Calculated properties

| formula | symmetry | theory | ρλ product along the least favorable axis [×10⁻¹⁶ Ω m²] |
|---|---|---|---|
| AlHf$_{4}$GeN$_{2}$ | P$\bar{6}$m2 | r2SCAN | 24.8 |